Simulation summary

Task: estimate the PET-MAD-S 1.6 (machine-learned potential) result for La2Pt4Ga3Al3 (space group P6/mmm).
Answer: shear modulus (Hill average) 51.31 GPa, Young's modulus (Hill average) 132.7 GPa, elastic constant C11 165.8 GPa, elastic constant C12 69.00 GPa, elastic constant C13 67.75 GPa and elastic constant C33 232.9 GPa